- w-aluminum nitride, lithium replacing aluminum paired with boron replacing aluminum, minimum-energy configuration at every charge state: DFT-r2SCAN (remark: not checked against measurements) V_rel (q = -2, EF = VBM) -6.1 Å3, ΔV_rel (q = -2, EF = EC) -19.6 Å3, biaxial strain coefficient of the formation energy ((001) plane, tensile strain positive) in charge state -2, Fermi energy at the valence-band maximum -125 meV/%, strain sensitivity of the defect formation energy under [100] uniaxial tensile stress, signed minimum over orientations (q = -2, Fermi level at VBM) -69 meV/%, formation energy change per unit tensile strain under [100] uniaxial stress, highest value over orientations, q = -2, EF at the valence band maximum -26 meV/%
- hydroxylated α-cristobalite SiO2(101) (single silanols, 4.9 OH/nm²), N atom (in C12H33N4Ti; bonded to H, 2 C and Ti) of reacted Ti(NEtMe)4 (turned into C12H33N4Ti (with H from the slab, on O)), at a coverage of 0.61/nm²: r²SCAN+rVV10 (remark: other products may be lower) d_N-H 1.02 Å, minimum bond distance r_min(N–C) 1.47 Å, largest bonded N–C distance 1.49 Å, d_N-Ti 2.28 Å, z coordinate relative to the highest non-hydrogen atom of the slab without adsorbate 1.6 Å
- wurtzite Al0.83Sc0.17N alloyed with In at 8.33% of the cation sites, single-domain, fully relaxed Al36Sc8In4N48 supercell, one special quasi-random structure: DFT-PBEsol (remark: not checked against measurements) stiffness coefficient C11 312 GPa, stiffness coefficient C12 139 GPa, stiffness coefficient C13 120 GPa, stiffness coefficient C33 262 GPa, stiffness coefficient C44 92 GPa
- a-InGaZnO4 cooled at a rate of 3 × 10¹² K/s, O atom (bonded to 1 In, 1 Ga and 2 Zn at 1.84 to 2.36 Å), quenched structure 4, no defects: DFT-r2SCAN (remark: such values missed their lab check; a learned potential made the glass) nuclear quadrupole coupling constant C_Q of ¹⁷O -3.87 MHz, EFG tensor asymmetry 0.60
- third TS of the aqueous SiF3-OSi(OH)3 + H2SO4 reaction (Si-O bond-breaking pathway, cluster model of SiO2), 3 further explicit waters, etchant at 1 mol/L, its parts already together, associative path; at this point: H transfer: B3LYP-D4/C-PCM length of the Si–O bond to the leaving group 1.877 Å, magnitude of the imaginary vibrational frequency 259 1/cm
- elementary step *Al(CH3)3Cl + *RuCl(CO)3 → *Ru(CH3)Cl(CO)3 + *Al(CH3)2Cl on the Ru(0001) surface: optB88-vdW//rev-vdW-DF2 (remark: this method puts whole depositions too far uphill; a bond is so stretched that an adsorbate may be little more than its pieces) reaction energy with each species adsorbed separately 0.83 eV
- reaction cyclo[CH(Si)CHCHCHCH]* → (Cp)* + Si* on Sc/Si-terminated ScSi(010) (axes c < a < b): harmonic transition-state theory on rev-vdW-DF2 (remark: this method missed its lab check on barriers; the saddle has no imaginary mode on a rigid slab) base-10 logarithm of the forward reaction rate constant in s⁻¹ at 200 °C 10.5, base-10 logarithm of the forward reaction rate constant in s⁻¹ at 300 °C 10.8, base-10 logarithm of the forward reaction rate constant in s⁻¹ at 400 °C 11.0
- hydrogenated amorphous silicon carbonitride (SiCN:H) with 21% H (modelled as Si46N32C26H28), reaction Si-H + H2O → Si-OH + H2 of one molecule with one Si-H bond, at one 1.48 Å bond picked as typical, with the attacked Si bonded to 1 H, 1 N and 2 C, and the leaving H to 1 Si: transition-state theory on r²SCAN+rVV10 (remark: not checked against measurements; the glass is a bond-switching model; this glass's gap and easiest reactions may be those of defects; no tunnelling or back reaction) intrinsic rate constant at 400 °C with the molecule in place at the bond (log10 of the value in s⁻¹) -0.8, reaction rate per bond at 400 °C in equilibrium with a gas reservoir at 1 bar (log10 of the value in s⁻¹) -4.1, intrinsic rate constant at 900 °C with the molecule in place at the bond (log10 of the value in s⁻¹) 4.4, reaction rate per bond at 900 °C in equilibrium with a gas reservoir at 1 bar (log10 of the value in s⁻¹) -0.1
- graphite(0001) surface, one impact of a neutral 36 eV Ar atom, incident along the normal, aimed at a point 0.1 Å from the highest C atom, on a line that passes 0.10 Å from C at the top and 1.36 Å from C at the top, slab at 0 K, depths below the host's highest atom, negative above it: r²SCAN molecular dynamics (remark: one trajectory, not a mean) potential energy gain after 64.4 fs 18.21 eV, potential energy gain after 77.8 fs 15.82 eV, potential energy gain after 88.6 fs 13.42 eV, potential energy gain after 99.2 fs 17.08 eV, potential energy gain after 139.9 fs 12.10 eV
- clean Si(100)-p(2×2) with buckled dimers, C atom (bonded to H, 2 C and Hf; one of 5 alike) of intact adsorbed HfCp(NMe2)3, at a coverage of 0.85/nm²: r²SCAN ΔSCF on r²SCAN+rVV10 geometries (remark: not checked against measurements; partly dissociated, with a bond stretched by over 18%; less sure, as electrons probably drifted into a level that the hole pulls down) C 1s binding energy shift relative to C bonded to H, 2 C and Hf in gas-phase HfCp(NMe2)3 0.42 eV, final-state (screening) part of the C 1s shift (relative to C bonded to H, 2 C and Hf in gaseous HfCp(NMe2)3) -1.39 eV
- copper (Cu) (No. 225), Si_Cu–Cl_Cu defect pair, 108-atom host supercell: DFT-r2SCAN (remark: this method missed its lab check on indium's pairs in Cu and Ag) binding energy of the lowest-energy configuration found (positive = attractive) 0.078 eV
- elementary step CFC(O)O* + * → CC(O)O* + F* on Ir(111): optB88-vdW//rev-vdW-DF2 (remark: the same calculation in rev-vdW-DF2 missed its lab check) reaction barrier measured from the adsorbed reactant 0.55 eV